We ran r2SCAN+rVV10 on a 6-atom Ni cluster on clean beta-phase Mo2N(001) (lowest-energy isomer identified, without surface reaction) (remark: this method missed its lab check; the slab's magnetism may be an artefact) and found that its energy gain per atom on clustering of isolated adatoms (positive if clustering is favourable) is 0.17 eV, its energy to remove one atom from the cluster as an isolated adatom is 0.17 eV, its E/atom above the bulk metal is 0.62 eV, its per-atom atomization energy of the supported cluster, to free atoms and the bare surface is 4.23 eV and its fragmentation energy into adsorbed clusters of 4 and 2 atoms is 0.40 eV.

When an O atom (bonded to 2 Ga and 1 Zn; 2.97 Å from the defect) at an O vacancy holding two H (charge +2; as one H on metal and a hydroxyl; the missing O was bonded to 2 In and 2 Ga; nearest metals Ga at 1.8 Å, In at 2.0 Å, Ga at 2.4 Å, In at 2.6 Å and In at 3.7 Å) in amorphous InGaZnO4 quenched at 270 K/ps is calculated with HSE06 on r2SCAN geometries (remark: such values missed their lab check; a learned potential made the glass), the C_Q(¹⁷O) is 5.19 MHz.

We ran r2SCAN+rVV10 on B2H6 adsorbed on the chlorine-terminated Si0.5Ge0.5(100) surface with a (2×1) dimer reconstruction and a single Cl on each dimer atom (not dissociated, surface concentration 0.82E14 cm-2) (remark: one random arrangement of the alloy) and found that its closest-contact distance between adsorbate B and surface Cl atoms not bonded to each other is 3.50 Å and its largest change in B-H bond length on adsorption is 0.002 Å.

We ran transition-state theory on r2SCAN+rVV10 on the reaction [C2H3O2]* + Mo(NMe2)4 → NMe2* + [C2H3O2]Mo(NMe2)3 (Mo(NMe2)4 = tetrakis(dimethylamido)molybdenum) at a full inhibitor layer of acetic acid (bound by AcOH + NH2* → C2H3O2* + NH3; 4.3 per nm²), less one molecule per cell, on amorphous Si3N4 surface with 4.3 NH2 nm⁻² and 4.3 NH nm⁻² (10 Pa gas pressure, 1.16 nm² cell) (remark: not checked against measurements; an unconfirmed saddle; its edge-sharing tetrahedra may be unusually reactive; one patch of a glass that a learned potential made; the slab has a lower form; with estimated vibrations) and found that its log10 A (s⁻¹), reaction from the adsorbed state, 250 °C is 9.8 and its log10 of the first-order rate constant for reaction of the adsorbed species, in s⁻¹, at 250 °C is -11.5.

We ran ωB97M-V//PBE0-D3(BJ) on the gas-phase reaction (CH3)2NNH2 → CH3NCH2 + NH3 (remark: not checked against measurements) and found that its enthalpy change for the reaction at 298 K is -42.8 kJ/mol.

When gaseous Zn(NCO)2 (name: bis(isocyanato)zinc) is calculated with binary-encounter-Bethe (BEB) theory on Hartree-Fock orbitals with an ωB97M-V threshold (remark: not checked against measurements), the maximum total electron ionization cross section σ_max is 10.5 Å² and the electron kinetic energy at the ionisation cross-section peak (E_peak) is 98 eV.

We ran HSE06 on r2SCAN geometries on a Ga atom (neighbours O at 1.94, 1.94, 1.97 and 2.11 Å; H at 1.55 Å; nearest metal Ga at 2.88 Å; 1.55 Å from the defect) at interstitial H (charge -1; as H on metal; nearest metals Ga at 1.6 Å, Ga at 2.4 Å, Ga at 2.9 Å, Ga at 3.0 Å and Zn at 3.1 Å) in gallium zinc oxide (amorphous, 5 Ga per 1 Zn) (remark: such values missed their lab check; a learned potential made the glass; usually not the lowest form at this charge) and found that its ⁷¹Ga quadrupole coupling constant (C_Q) is -36.5 MHz and its asymmetry parameter η of the electric field gradient tensor is 0.74.

We ran RPBE//rev-vdW-DF2 on SiF3/Rh(111) (remark: the same calculation in rev-vdW-DF2 missed its lab check) and found that its ΔEf (vs. HF(g), SiH4(g), H2(g)) is -4.07 eV.

When an O atom (bonded to C and Al; one of 6 alike) of gaseous tris(acetylacetonato)aluminium (Al(acac)3) (molecule in isolation) is calculated with r2SCAN ΔSCF on r2SCAN+rVV10 geometries (remark: its lab check passed, but lacked some of these elements), the binding energy Eb of the oxygen 1s level with respect to the vacuum level on a scale anchored to one measured peak is 536.81 eV, the O 1s XPS peak shift in binding energy, referenced to O with 2 bonded H neighbours in H2O vapour is -3.09 eV, the initial-state contribution to the O 1s core-level shift relative to O bonded to 2 H in gas-phase H2O is -0.65 eV and the final-state contribution to the O 1s core-level shift relative to O bonded to 2 H in gas-phase H2O is -2.44 eV.

We ran r2SCAN on r2SCAN+rVV10 geometries on the reaction Si-N + H2 → Si-H + H-N of one molecule with one Si-N bond in Si2N2O in the amorphous state (single representative site, d(Si–N) = 1.75 Å, attacked Si coordination: 1 O + 3 N, leaving N coordination: 3 Si, ∠Si–N–Si = 119° and 132° to the breaking bond) (remark: barely checked against measurements; a learned potential made the glass; other bonds change too; probably about 0.2 eV too low, to judge by coupled cluster on molecules; the highest of 2 saddles) and found that its energy of the transition state with respect to the separated reactants (free molecule and glass) is 2.99 eV and its barrier to reaction from the molecule's energetically most favourable state beside the bond is 2.42 eV.

We ran ωB97X-D3(BJ) on the reaction ScCl3(g) + SiH2Cl2(g) → Sc(SiHCl2)Cl2(g) + HCl(g) and found that its ΔrS(298 K, 1 bar) is -3.6 J/(mol K) and its ZPE contribution to the enthalpy of reaction is -6.9 kJ/mol.

When a Ga atom (bonded to 4 O; 3.72 Å from the defect) at an O vacancy (charge +2; the missing O was bonded to 2 Ga and 2 Zn; nearest metals Ga at 1.8 Å, Ga at 2.4 Å, Zn at 2.5 Å, Zn at 2.8 Å and Zn at 2.8 Å) in gallium zinc oxide (amorphous, 1 Ga per 1 Zn) is calculated with DFT (r2SCAN) (remark: such values missed their lab check; a learned potential made the glass; includes a lasting rearrangement of the glass), the ⁷¹Ga quadrupole coupling constant (C_Q) is -17.5 MHz and the asymmetry parameter η of the electric field gradient tensor is 0.48.

When an unsupported 8-cation-layer (111) slab cleaved from ferroelectric o-ZrO2 (Pca21) (polar c axis, bare surfaces) is calculated with one-shot HSE06 on r2SCAN+rVV10 orbitals and geometries (remark: not checked against measurements; includes the effect of the field from its faces' net charge), the slab energy in excess of the bulk crystal divided by the total area of both surfaces is 1.320 J/m2 and the excess energy over the monoclinic bulk crystal (space group P21/c) is 298.1 meV per cation.

When a defect pair of H at an interstitial site and Ge on the Al site in w-aluminium nitride (lowest-energy structure taken separately for each charge) is calculated with hybrid DFT (HSE06) (remark: the pair may not be bound; not checked against measurements), the relaxation volume in charge state -2 with the Fermi level at the valence band maximum is 13.7 Å^3, the relaxation volume ΔV_rel of the -2 charge state, Fermi energy at the conduction band edge is -0.2 Å^3, the dE_f/dε_∥ ((001) biaxial strain, tension positive, charge state -2, EF = E_VBM) is -341 meV/%, the minimum ∂E_form/∂ε over orientations, uniaxial tension along [100] with lateral relaxation, charge state -2, Fermi level at Ev is -127 meV/% and the max. dE_f/dε over orientations (uniaxial stress ∥ [100], tensile ε > 0, q = -2, EF = E_VBM) is -110 meV/%.

We ran harmonic transition-state theory on optB88-vdW//rev-vdW-DF2 on SiI2OC(CH3)(CHC(CH3)(O))(a) → acac(a) + SiI2(a) on NiSi (111) with Ni/Si termination (acac: acetylacetonate) (remark: the same calculation in rev-vdW-DF2 missed its lab check on barriers) and found that its log10 k_fwd (s⁻¹) at 200 °C is 4.7, its log10 k_fwd (s⁻¹) at 300 °C is 6.3 and its log10 k_fwd (s⁻¹) at 400 °C is 7.4.

We ran ωB97X-D3(BJ) on the product complex for Al(CH3)3 + SiH(OSiH3)3 → AlH(CH3)2 + Si(CH3)(OSiH3)3 in the gas phase (singlet; second reactant: a molecular model of a hydride; surface modeled: silica) and found that its Si–C distance (bond formed in the reaction) is 1.84 Å and its bond order (Mayer) of the Si–C bond formed on going from reactants to products is 1.25.

When a surface In atom (bonded to 5 O, and to Cl of the adsorbate; 1.0 Å below the adsorbate-free surface's top heavy atom; one of 2 alike) beside reacted SiMe3Cl (split into C3H9Si (on O) and Cl (on In)) on bare bixbyite In2O3(111) (coverage 0.56 per nm²) is calculated with HSE06 ΔSCF on r2SCAN+rVV10 geometries (remark: its lab check passed, but had no case like this; other products may be lower), the EB(In 3d5/2) − EB(substrate In 3d5/2) is 0.20 eV.

When the gas-phase reaction Y(dmamp)3 → Y(dmamp)2 + dmamp (dmamp: 1-dimethylamino-2-methyl-2-propoxo) is calculated with ωB97M(2)//PBE0-D3(BJ) (remark: not checked against measurements; the functionals disagree widely), the BDE at 298 K is 537.5 kJ/mol.

We ran hybrid DFT (HSE06) on V_O defect in the interface region of a-ZrO2 on a-Al2O3 (4-coordinated site (all Zr) in amorphous ZrO2, 1.8 Å away from interface 1) (remark: one site in one model; a lower structure may be missing; this method missed its lab check) and found that its spacing of the (q/q−1) and (q+1/q) charge transition levels, U_eff = ε(q/q−1) − ε(q+1/q), at q = +1 is 0.04 eV.

When the etch step (*O)3SiF + HF(g) → (*O)2SiF2 + *OH (HF breaking the Si-O back bond, with a neighbouring group of the surface as the proton's relay) on α-cristobalite SiO2(101) with 4.9 single silanols per nm² (1.63 nm² cell) is calculated with transition-state theory on RPBE//r2SCAN+rVV10 (remark: r2SCAN+rVV10 missed its lab check on barriers), the log10 of the rate in s⁻¹ at which a free site reacts over the barrier with the gas at 1 Torr, 25 °C is -28.4, the log10 of the rate in s⁻¹ at which a free site reacts over the barrier with the gas at 1 Torr, 250 °C is -15.6, the log10 of the rate in s⁻¹ at which a free site reacts over the barrier with the gas at 1 Torr, 600 °C is -8.8, the log10(k/s⁻¹) from the adsorbed state at 25 °C is -23.5, the log10(k/s⁻¹) from the adsorbed state at 250 °C is -8.4 and the log10(k/s⁻¹) from the adsorbed state at 600 °C is -0.5.

We ran transition-state theory on RPBE//r2SCAN+rVV10 on the etch step (*Si)GeCl3 → *SiCl + GeCl2(g) (GeCl2 leaving; once the site has reacted with 2 Cl2; Ge in place of the reacting Si atom) on Cl-terminated Si(100)-(2×1), one Cl per dimer atom (1.18 nm^2 surface supercell) (remark: r2SCAN+rVV10 missed its lab check on barriers; includes the strain of a crowded layer) and found that its log10 of the unimolecular rate constant in s⁻¹ at 25 °C, intermediate to transition state is 6.2, its log10 of the unimolecular rate constant in s⁻¹ at 250 °C, intermediate to transition state is 9.0 and its log10 of the unimolecular rate constant in s⁻¹ at 600 °C, intermediate to transition state is 10.5.

We ran transition-state theory with Eckart tunneling on PBE0-D3(BJ)//ωB97X-D3(BJ) on the gas-phase abstraction Ru(cymene)(chd) + H → Ru(cyclo[CH2CHCHCHCHCH])(cymene) + H2 (chd: 1,3-cyclohexadiene, cymene: p-cymene) (remark: not checked against measurements) and found that its log₁₀ of the second-order rate constant (cm³ molecule⁻¹ s⁻¹) in the infinite-pressure limit at 100 °C is -11.3, its log₁₀ of the second-order rate constant (cm³ molecule⁻¹ s⁻¹) in the infinite-pressure limit at 200 °C is -11.2, its log₁₀ of the second-order rate constant (cm³ molecule⁻¹ s⁻¹) in the infinite-pressure limit at 300 °C is -11.1 and its log₁₀ of the second-order rate constant (cm³ molecule⁻¹ s⁻¹) in the infinite-pressure limit at 400 °C is -11.1.

We ran HSE06 + Boltzmann transport with a constant mean free path on fcc copper (after r2SCAN structural relaxation) (remark: the same calculation in r2SCAN missed its lab check) and found that its apparent Hall density at T = 295 K based on the magnitude of the average RH is 16.7 ×10²² cm⁻³ and its ratio of Hall mobility to mean free path (in nm) at 295 K is 0.569 cm² V⁻¹ s⁻¹.

We ran hybrid DFT (HSE06) on V_O defect in the interface region of a-HfO2 on a-InGaZnO4 (at a depth of 0.7 Å in amorphous HfO2 from interface 2, with 2 Hf and 1 Zn nearest neighbors) (remark: one site in one model) and found that its M_tot (spin) for charge state 0 is 0.00 μB and its minimum Zn-Hf distance across the vacancy (q = 0) is 3.29 Å.

When the reaction Co* + 2 Cl* + TMEDA(g) → Co vacancy + CoCl2(TMEDA)(g) (TMEDA = tetramethylethylenediamine) at a top Co atom (originally bonded to 5 Cl) on CoCl2 surface with (10-14) orientation (1.49 nm^2 surface supercell) is calculated with HSE06-D3(BJ)//r2SCAN+rVV10 (remark: not checked against measurements), the ΔE_rxn per atom removed (overall reaction) is 0.73 eV.

When a surface Ru atom (bonded to H, 6 Al and 4 Ru, and to S of the adsorbate; 0.2 Å above the adsorbate-free surface's top heavy atom) beside reacted MeSH (split into CH3S (on Ru) and H (on Ru)) on clean RuAl(110) surface (1.00 nm⁻² coverage) is calculated with r2SCAN on r2SCAN+rVV10 geometries (remark: other products may be lower), the net Bader charge of the ruthenium atom in the ground state is -1.27 e and the final-state partial charge on Ru from Bader analysis, including the charge of the core hole is -1.21 e.

We ran ωB97M-V//ωB97X-D3(BJ) on gaseous GeH2(NCMe) (name: (acetonitrile)dihydridogermanium) and found that its Ge 4p contribution to the orbital occupied by the extra electron in the fragmented anion is 99 % and its √⟨r²⟩ for the orbital holding the added electron in the fragmented anion is 2.0 Å.

When the reaction Si-CH3 + NH3 → Si-NH2 + CH4 of one molecule with one Si-CH3 bond in Si40C44H60 model of a-SiC:H at 42 at% H (single typical site, bond length 1.88 Å, first shell of target Si: 4 C, of leaving C: 3 H and 1 Si, angles to the bond at C: 106°, 108°, 120°) is calculated with rev-vdW-DF2 on r2SCAN+rVV10 geometries (remark: the same calculation in r2SCAN+rVV10 missed its lab check on reaction energies; the glass is a bond-switching model), the ΔEr (free gas + empty glass → reacted glass + free gaseous byproduct, < 0 if favorable) is -0.69 eV.

We ran DFT (r2SCAN) on CaF2 in Fm-3m (fluorite-type structure, in tension along [111], other stresses relaxed) and found that its ρv² of the slowest elastic wave at 7.5% elongation is 23.1 GPa and its ρv² of the slowest elastic wave at 10% elongation is 16.9 GPa.

When the gas-phase dissociation Mo(O)EtCl⁺ → MoOCl⁺ + C2H5 is calculated with ωB97M-V//ωB97X-D3(BJ) (remark: not checked against measurements), the 0 K dissociation energy is 3.32 eV.

We ran optB88-vdW//rev-vdW-DF2 on CH3CCHC/Ru(10-11) (remark: the same calculation in rev-vdW-DF2 missed its lab check) and found that its energy of formation from CH4(g) and H2(g) is 2.74 eV.

We ran LAK on r2SCAN geometries on an O atom (bonded to 3 In; 3.16 Å from the defect) at an O vacancy holding one H (charge -1; as H on metal; the missing O was bonded to 3 In and 1 Zn; nearest metals Zn at 1.9 Å, In at 2.2 Å, In at 2.2 Å, In at 2.8 Å and Zn at 3.5 Å) in non-crystalline In–Ga–Zn oxide with [In]:[Ga]:[Zn] = 2:1:1 (remark: such values missed their lab check; a learned potential made the glass; it may ionize in a larger cell; metals trap two of the electrons, and in HSE06 such forms are almost never as stable as charge +1) and found that its C_Q(¹⁷O) is 4.50 MHz.